DFT results

| Crystal | Symmetry | System | Theory | Remark | Result |
|---|---|---|---|---|---|
| ordered In<sub>0.125</sub>Ga<sub>0.375</sub>Al<sub>0.5</sub>P | P1, #1 | silicon replacing gallium (Si<sub>Ga</sub>) (site 2 of 3), substitution level 1/6 | GGA-PBEsol | - | calculated largest energy gap near the Fermi level 1.166 eV; calculated energy gap between occupied and unoccupied states 0.000 eV |
| Ca2CoC2N2 | C2/c | Ni substituting for Co, 1 in 4 | LDA | doubtful: it includes the strain energy of another functional's geometry | substitution energy E<sub>sub</sub> 0.5 eV |
| BaTeSe<sub>2</sub>(001) surface | C2/c, #15 | 3.6 Å thick film | r²SCAN | - | surface energy γ 0.3 J/m² |
| potassium platinum arsenide (K<sub>2</sub>PtAs<sub>2</sub>) | C2/c, #15 | neutral native arsenic interstitial (As<sub>i</sub>), simulation box of 30 atoms | HSE06 | - | calculated energy gap between occupied and unoccupied states 0.506 eV; net μ<sub>spin</sub> per cell 1 Bohr magnetons; largest atomic spin magnetic moment 0.164 Bohr magnetons |